Simulation summary

DFT (r2SCAN) run on Sn4Au2Ni(001) slab (No. 12), 11.5-Å-thick slab finished: density of states N(E) averaged over approximately E_F ± 0.2 eV = 0.397 states/eV per atom
r²SCAN+rVV10 run on MnMgGe(100) slab (No. 129), 7.7-Å-thick slab finished: density of states N(E) averaged over approximately E_F ± 0.2 eV = 0.609 states/eV per atom, degree of spin polarisation around E_F = -24.52 %, largest local magnetic moment (spin contribution) = 3.355 μB
hybrid DFT (HSE06) run on ZrTaRu, (110) film, about 11 Å thick, with Rh for the outermost Ru finished: density of states N(E) averaged over approximately E_F ± 0.2 eV = 0.522 states/eV per atom
r²SCAN+D3(BJ) run on ScInO (R-3m) finished: density of states N(E) averaged over approximately E_F ± 0.2 eV = 0.326 states/eV per atom
DFT-PBEsol run on In3Ti4, (0001)-cut slab, thickness ≈ 12 Å, indexed as {0001} in the underlying hexagonal cell, Ga substituted for the outermost In finished: density of states N(E) averaged over approximately E_F ± 0.2 eV = 1.159 states/eV per atom, degree of spin polarisation around E_F = 9.85 %, largest local magnetic moment (spin contribution) = 0.646 μB
HSE03 run on TaPd3 (P63/mmc), (0001) surface, 11.5 Å film finished: density of states N(E) averaged over approximately E_F ± 0.2 eV = 0.376 states/eV per atom
DFT (LDA) run on Ir2Ti3Ge3(10-10) slab (No. 189), 12.2-Å-thick slab finished: density of states N(E) averaged over approximately E_F ± 0.2 eV = 0.887 states/eV per atom
BEEF-vdW run on Al4InCo5 (No. 123) finished: density of states N(E) averaged over approximately E_F ± 0.2 eV = 0.439 states/eV per atom
BEEF-vdW run on cerium disilicide (No. 141) finished: density of states N(E) averaged over approximately E_F ± 0.2 eV = 1.858 states/eV per atom
r²SCAN-L run on Zn6PdSc2 (No. 12) finished: density of states N(E) averaged over approximately E_F ± 0.2 eV = 0.510 states/eV per atom
DFT-PBEsol run on AgAu2RhMg4 (No. 166) finished: density of states N(E) averaged over approximately E_F ± 0.2 eV = 0.332 states/eV per atom
DFT-PBEsol run on Ba2PtAl2 (R-3m), (11-20) surface, 8.6 Å film finished: density of states N(E) averaged over approximately E_F ± 0.2 eV = 0.992 states/eV per atom